DFT results

We ran PBE0-D3(BJ) on the gas-phase reaction [SbI3]2 → 2 SbI3 (remark: not checked against measurements; the dimer is a loose pair) and found that its enthalpy change of dissociation at 298 K is 39.3 kJ mol⁻¹ and its reaction entropy at 298 K and 1 bar is 172 J/(mol K). We ran r2SCAN-D4//PBE0-D3(BJ) on the gas-phase reaction [Cd(NEt2)2]2 → 2 Cd(NEt2)2 (remark: not checked against measurements) and found that its enthalpy change of dissociation at 298 K is 129.9 kJ mol⁻¹. When the gas-phase reaction [BMe3]2 → 2 BMe3 is calculated with ωB97M-V//PBE0-D3(BJ) (remark: not checked against measurements; the dimer is a loose pair), the enthalpy change of dissociation at 298 K is 7.2 kJ mol⁻¹, the free energy change ΔG for the reaction at 298 K, 1 bar is -33 kJ mol⁻¹, the free energy change ΔG for the reaction at 500 K, 1 bar is -64 kJ mol⁻¹ and the free energy change ΔG for the reaction at 700 K, 1 bar is -96 kJ mol⁻¹. We ran r2SCAN-D4//PBE0-D3(BJ) on the gas-phase reaction [ZnMe(SH)]2 → 2 ZnMe(SH) (remark: not checked against measurements) and found that its enthalpy change of dissociation at 298 K is 79.6 kJ mol⁻¹. We ran ωB97M(2)//PBE0-D3(BJ) on the gas-phase reaction [Ti(SH)4]2 → 2 Ti(SH)4 (remark: not checked against measurements) and found that its enthalpy change of dissociation at 298 K is 102.1 kJ mol⁻¹. When the gas-phase reaction [GeH2]2 → 2 GeH2 is calculated with PBE0-D3(BJ) (remark: not checked against measurements), the enthalpy change of dissociation at 298 K is 197.6 kJ mol⁻¹ and the reaction entropy at 298 K and 1 bar is 148 J/(mol K). When the gas-phase reaction [MgMe2]2 → 2 MgMe2 is calculated with ωB97M(2)//PBE0-D3(BJ) (remark: not checked against measurements), the enthalpy change of dissociation at 298 K is 96.9 kJ mol⁻¹. We ran PBE0-D3(BJ) on the gas-phase reaction [SnF2]2 → 2 SnF2 and found that its enthalpy change of dissociation at 298 K is 150.0 kJ mol⁻¹ and its reaction entropy at 298 K and 1 bar is 169 J/(mol K). We ran ωB97M-V//PBE0-D3(BJ) on the gas-phase reaction [Ga(OMe)3]2 → 2 Ga(OMe)3 (remark: not checked against measurements) and found that its enthalpy change of dissociation at 298 K is 206.2 kJ mol⁻¹, its free energy change ΔG for the reaction at 298 K, 1 bar is 146 kJ mol⁻¹, its free energy change ΔG for the reaction at 500 K, 1 bar is 105 kJ mol⁻¹ and its free energy change ΔG for the reaction at 700 K, 1 bar is 65 kJ mol⁻¹. We ran r2SCAN-D4//PBE0-D3(BJ) on the gas-phase reaction [Mg(NMe2)2]2 → 2 Mg(NMe2)2 (remark: not checked against measurements) and found that its enthalpy change of dissociation at 298 K is 255.4 kJ mol⁻¹. We ran ωB97M-V//PBE0-D3(BJ) on the gas-phase reaction [SnCl4]2 → 2 SnCl4 (remark: the dimer is a loose pair) and found that its enthalpy change of dissociation at 298 K is 15.7 kJ mol⁻¹, its free energy change ΔG for the reaction at 298 K, 1 bar is -24 kJ mol⁻¹, its free energy change ΔG for the reaction at 500 K, 1 bar is -56 kJ mol⁻¹ and its free energy change ΔG for the reaction at 700 K, 1 bar is -89 kJ mol⁻¹. When the gas-phase reaction [LaI3]2 → 2 LaI3 is calculated with PBE0-D3(BJ) (remark: not checked against measurements), the enthalpy change of dissociation at 298 K is 196.8 kJ mol⁻¹ and the reaction entropy at 298 K and 1 bar is 189 J/(mol K). We ran CCSD(T)//PBE0-D3(BJ) on the gas-phase reaction [Pb(OEt)2]2 → 2 Pb(OEt)2 (remark: not checked against measurements) and found that its enthalpy change of dissociation at 298 K is 179.2 kJ mol⁻¹. When the gas-phase reaction [ScF3]2 → 2 ScF3 is calculated with CCSD(T)//PBE0-D3(BJ) (remark: not checked against measurements), the enthalpy change of dissociation at 298 K is 263.1 kJ mol⁻¹. We ran r2SCAN-D4//PBE0-D3(BJ) on the gas-phase reaction [ZnH(OiPr)]2 → 2 ZnH(OiPr) (remark: not checked against measurements) and found that its enthalpy change of dissociation at 298 K is 164.9 kJ mol⁻¹. We ran PBE0-D3(BJ) on the gas-phase reaction [AgH]2 → 2 AgH (remark: not checked against measurements) and found that its enthalpy change of dissociation at 298 K is 105.4 kJ mol⁻¹ and its reaction entropy at 298 K and 1 bar is 110 J/(mol K). We ran ωB97M-V//PBE0-D3(BJ) on the gas-phase reaction [WBr5]2 → 2 WBr5 (remark: not checked against measurements; a ground state's spin is unsure; spin-orbit coupling is treated only roughly) and found that its enthalpy change of dissociation at 298 K is 57.5 kJ mol⁻¹, its free energy change ΔG for the reaction at 298 K, 1 bar is -3 kJ mol⁻¹, its free energy change ΔG for the reaction at 500 K, 1 bar is -47 kJ mol⁻¹ and its free energy change ΔG for the reaction at 700 K, 1 bar is -90 kJ mol⁻¹. We ran ωB97M-V//PBE0-D3(BJ) on the gas-phase reaction [La(nPr)3]2 → 2 La(nPr)3 (remark: not checked against measurements) and found that its enthalpy change of dissociation at 298 K is 188.6 kJ mol⁻¹, its free energy change ΔG for the reaction at 298 K, 1 bar is 131 kJ mol⁻¹, its free energy change ΔG for the reaction at 500 K, 1 bar is 91 kJ mol⁻¹ and its free energy change ΔG for the reaction at 700 K, 1 bar is 52 kJ mol⁻¹. When the gas-phase reaction [MgH2]2 → 2 MgH2 is calculated with PBE0-D3(BJ) (remark: not checked against measurements), the enthalpy change of dissociation at 298 K is 133.5 kJ mol⁻¹ and the reaction entropy at 298 K and 1 bar is 117 J/(mol K). We ran r2SCAN-D4//PBE0-D3(BJ) on the gas-phase reaction [GaMe2(OEt)]2 → 2 GaMe2(OEt) (remark: not checked against measurements) and found that its enthalpy change of dissociation at 298 K is 189.6 kJ mol⁻¹. We ran r2SCAN-D4//PBE0-D3(BJ) on the gas-phase reaction [Ga(SH)3]2 → 2 Ga(SH)3 (remark: not checked against measurements) and found that its enthalpy change of dissociation at 298 K is 91.0 kJ mol⁻¹. We ran CCSD(T)//PBE0-D3(BJ) on the gas-phase reaction [Be(OH)2]2 → 2 Be(OH)2 (remark: not checked against measurements) and found that its enthalpy change of dissociation at 298 K is 218.8 kJ mol⁻¹. When the gas-phase reaction [GaH]2 → 2 GaH is calculated with PBE0-D3(BJ) (remark: not checked against measurements), the enthalpy change of dissociation at 298 K is 129.1 kJ mol⁻¹ and the reaction entropy at 298 K and 1 bar is 121 J/(mol K). We ran PBE0-D3(BJ) on the gas-phase reaction [LiI]2 → 2 LiI and found that its enthalpy change of dissociation at 298 K is 191.7 kJ mol⁻¹ and its reaction entropy at 298 K and 1 bar is 132 J/(mol K).